Computed values

r2SCAN+rVV10 run on (Ga, F) co-substituted perovskite BaZrO3 (1 Ga on Zr sites and 1 F on O sites per 8 formula units), minimum-energy configuration among those sampled, fully optimized, P4 symmetry, a ≤ b ≤ c in pseudocubic notation (remark: not checked against measurements; functionals disagree on whether it's polar; includes local shifts around the defects) finished: mean polar displacement of Zr along a = 0.000 Å, mean polar displacement of Zr along b = 0.000 Å, mean polar displacement of Zr along c = 0.028 Å, ionic polarization from formal charges = 1.6 μC/cm²